Simulation summary

Crystal	Symmetry	Case	Method	Remark	Result	measured
B₂GaLuO₆	R-3, #148	-	OFR2	-	conduction-band effective mass 0.55 m_e	-
TiNb3B4	Cm	-	r²SCAN	-	DOS near EF (about ±0.2 eV) 0.268 states/eV per atom	-
HgMg₃S₄	P-43m, #215	-	GGA-PBEsol	-	formation enthalpy -1.11 eV/atom	-
CuGa₅O₈	F-43m, #216	-	PBEsol+D3(BJ)	-	magnetic moment per atom 0.02 Bohr magnetons per atom	-
Cd₂Hg₂SSe₃	P3m1, #156	-	LDA+SOC	-	volume per atom 26.5 Å³/atom	-
KNaIn2I3Br	Pm	-	HSE	-	formation enthalpy -1.11 eV/atom	-
As₄CdHgSr₄	Cm, #8	+1% biaxial strain in the (001) plane, other dimensions held	PET-OMat-S (machine-learned potential)	without LO-TO splitting	highest-frequency Γ mode without LO–TO splitting 160 cm⁻¹	-
BaSrTa4O12	P2/m	-	HISS	doubtful: the cell and its end members may not have kept one structure	BaTa₂O₆–SrTa₂O₆ mixing energy (Pbam endmembers as reference) 4.174 meV atom⁻¹	-
cubic Ca₂Sn	-	-	HSE	-	theoretical direct band gap 1.235 eV	Ca2Sn (Pnma): band gap = 0.9 eV (298 K)
MoS₆TiW	P3m1, #156	-	DFT-LDA	doubtful: it includes the strain energy of another functional's geometry	formation enthalpy -1.13 eV/atom	-
AsZr	P6₃/mmc, #194	started as NiAs type	r²SCAN	-	volume per atom 21.0 Å³/atom	-
AgTe₂Y	P2₁2₁2₁, #19	-	r2SCAN+D3(BJ)-ATM+SOC	-	volume per atom 29.5 Å³/atom	-